Computed values

MnFe2Ge3 (#65) by r2SCAN, for the best-conducting or the mean polarisation (remark: above a zero of ε1 at 0.83 eV that is too damped to count) => lowest plasmon energy for the most conductive or the average polarisation 18.77 eV